DFT results

Within RPBE//r2SCAN+rVV10, the etch step (*O)2Si(OH)2 + HF(g) + HF(g) → (*O)2SiF(OH) + HF(g) + H2O(g) (HF replacing OH, with a second HF as the proton's relay) on hydroxylated α-quartz SiO2(0001) with 9.7 geminal silanols per nm² (1.44 nm² cell) (remark: not checked against measurements) is found to have a co-adsorption energy of both molecules before reaction (negative if bound) of -0.37 eV, a reaction energy (from the separated reactants to the separated products) of -0.20 eV, a reaction energy (from the separated reactants to the adsorbed products, before desorption) of -0.90 eV and a desorption energy of both gaseous products of 0.69 eV. the reaction Al(CH3CH(CH2)CH3)3(g) + IrH(PF3)4(g) → IrAl(s) + 3 CH3C(CH2)CH3(g) + 4 PF3(g) + 2 H2(g) was studied in ωB97M(2) with measured sublimation enthalpies and rev-vdW-DF2's formation energy of the solid (remark: the same calculation in ωB97M-V missed its lab check), where its reaction enthalpy at 298 K equals 3.29 eV. Within harmonic transition-state theory on rev-vdW-DF2, the elementary step Ti(NH3)I2* → Ti(NH2)I2* + H* at the N/Ti-terminated (100) surface of TiN (remark: this method missed its lab check on barriers) is found to have a log10 of the forward rate constant in s⁻¹ (200 °C) of 7.8, a log10 of the forward rate constant in s⁻¹ (300 °C) of 8.5, a log10 of the forward rate constant in s⁻¹ (400 °C) of 9.0 and a log10 of the backward rate constant in s⁻¹ (300 °C, per site at unit coverages) of 3.8. Within transition-state theory on HSE06-D3(BJ)//r2SCAN+rVV10 with a ωB97M-V cluster correction, the etch step H2O2(g) → H2O (near the surface, with no covalent bond to it) + O (on the site's own Si and its neighbour Si), with the surface's Si-Si (the named bond) parted (the first reaction of H2O2 near the Si-Si chain bond of (*Si)(*SiH)SiF2; once the site has reacted with 1 HF) on Si(110), with one H on each top Si atom (1.25 nm² cell) (remark: r2SCAN+rVV10 missed its lab check on barriers; another bond may react more easily) is found to have a log10 of the rate of crossing the barrier in s⁻¹ (from the gas at 1 Torr, per free site, 25 °C) of -7.5, a log10 of the rate of crossing the barrier in s⁻¹ (from the gas at 1 Torr, per free site, 250 °C) of -3.6, a log10 of the rate of crossing the barrier in s⁻¹ (from the gas at 1 Torr, per free site, 600 °C) of -1.3, a log10 of the rate constant of crossing the barrier in s⁻¹ (from the adsorbed state, 25 °C) of -1.8, a log10 of the rate constant of crossing the barrier in s⁻¹ (from the adsorbed state, 250 °C) of 3.9 and a log10 of the rate constant of crossing the barrier in s⁻¹ (from the adsorbed state, 600 °C) of 6.9. The reaction Hacac → acac* + H* (by O-H scission; Hacac = acetylacetone (enol)) on non-crystalline Al2O3 with 7.2 surface OH groups per square nanometer (1.11 nm² cell) was studied in ωB97M-V//r2SCAN+rVV10 (remark: not checked against measurements; one patch of a glass that a learned potential made; the slab has a lower form), where its reaction energy (from the separated reactants to the adsorbed products, with the surface annealed) equals -1.20 eV. The ligand transfer F* + SiCl4 → Cl* + SiFCl3, which hands Cl to a top La atom (originally bonded to 9 F; already with 2 Cl in place of as many F) on (0001) LaF3 surface (1.33 nm² cell) was studied in rev-vdW-DF2//r2SCAN+rVV10 (remark: not checked against measurements; other bonds change too), where its reaction energy (from the separated reactants to the separated products) equals -0.49 eV, its reaction energy (from the separated reactants to the adsorbed products, before desorption) equals -1.00 eV and its desorption energy of the gaseous product equals 0.52 eV. Within r2SCAN+rVV10, initially bare amorphous InGaZnO4, after adsorbing 12.0 HBr per nm² (1.16 nm² cell) (remark: a rebuilt layer, which a real surface needn't reach; from a provisional projection; one patch of a glass that a learned potential made) is found to have a mean ICOHP of the intact back bonds to Ga, In, Zn before the modification (surface O bonded to 1 H of the added atoms) of -5.40 eV and a mean ICOHP of the intact back bonds to Ga, In, Zn after the modification (surface O bonded to 1 H of the added atoms) of -5.15 eV. Within r2SCAN+rVV10, a freestanding ZrO2 membrane with (011) faces and 8 cation layers, derived from the monoclinic P21/c polymorph (with 2 × (O replaced by 2 F) on each face per 38 Å² cell) (remark: the same calculation in HSE06 missed its lab check; the k-mesh can miss a band edge) is found to have an ionisation energy (from the bulk band edge, mean of both faces) of 9.57 eV. Within DFT (r2SCAN), a Zn atom (bonded to 3 O; 3.74 Å from the defect) at an O vacancy (charge 0; the missing O was bonded to 1 In, 1 Ga and 1 Zn; nearest metals In at 1.1 Å, Zn at 1.8 Å, Ga at 2.9 Å, Zn at 3.1 Å and Zn at 3.3 Å) in amorphous In-Ga-Zn oxide (In:Ga:Zn = 1:1:4) (remark: such values missed their lab check; a learned potential made the glass) is found to have a quadrupole coupling C_Q of ⁶⁷Zn of 53.6 MHz and a field-gradient asymmetry η of 0.41. Within r2SCAN-D4//ωB97X-D3(BJ), the gas-phase dissociative ionization e⁻ + BrCN → CN + Br⁺ + 2 e⁻ (parent molecule: cyanogen bromide) is found to have a thermochemical threshold energy at 0 K of 15.65 eV. CH2CHCHC adsorbed on Ir(211) was studied in rev-vdW-DF2, where its shortest bond from adsorbate C to surface Ir equals 2.00 Å, its longest C-C bond length within the adsorbate equals 1.46 Å and its longest C-H bond length within the adsorbate equals 1.10 Å. the aqueous SiCl2(OH)-Cl + HF reaction (Si-Cl cleavage) (3 further explicit waters, etchant at 1 mol/L, associative path) was studied in r2SCAN-D4/SMD//B3LYP-D4 (remark: this method missed its lab check), where its Gibbs energy of the reactant complex relative to the separated reactants (25 °C) equals 10.3 kJ/mol, its Gibbs energy of the first transition state relative to the separated reactants (Si-F forms and 2 H transfers, 25 °C) equals 41.7 kJ/mol, its Gibbs energy of the intermediate relative to the separated reactants (adduct, 25 °C) equals -3.3 kJ/mol, its Gibbs energy of the second transition state relative to the separated reactants (Si-Cl breaks, 25 °C) equals -0.3 kJ/mol and its Gibbs energy of the product complex relative to the separated reactants (25 °C) equals -37.8 kJ/mol. Within a collision-limit estimate on r2SCAN-D4//PBE0-D3(BJ), the gas-phase reaction TaO(OEt)3 → TaO(OEt)2 + OEt (remark: not checked against measurements) is found to have a log10 of an upper bound on the high-pressure rate constant in s⁻¹ (200 °C) of -30.6, a log10 of an upper bound on the high-pressure rate constant in s⁻¹ (300 °C) of -21.8 and a log10 of an upper bound on the high-pressure rate constant in s⁻¹ (400 °C) of -15.6. the reaction Al(CH3CH(CH2)CH3)3F* + TiF3* → Al(CH3CH(CH2)CH3)2F* + Ti(CH3CH(CH2)CH3)F3* on Al-terminated γ-TiAl(110) was studied in RPBE//rev-vdW-DF2 (remark: may include the slab's own magnetism), where its activation barrier from the separately adsorbed reactants equals 0.55 eV. Within DFT (PBEsol), centrosymmetric orthorhombic (Pbcn) Hf0.5Zr0.5O2 with In dopants on 12.5% and Nb dopants on 12.5% of the metal sites (stress-free, one quasi-random Hf12Zr12In4Nb4O64 cell) (remark: not checked against measurements) is found to have an energy relative to the polar Pca21 phase of 41.5 meV per formula unit. Within CCSD(T)//ωB97X-D3(BJ), the gas-phase ion-pair dissociation e⁻ + GaH(PH3) → Ga(PH3)⁺ + H⁻ + e⁻ (remark: not checked against measurements) is found to have a thermochemical threshold energy at 0 K of 7.45 eV.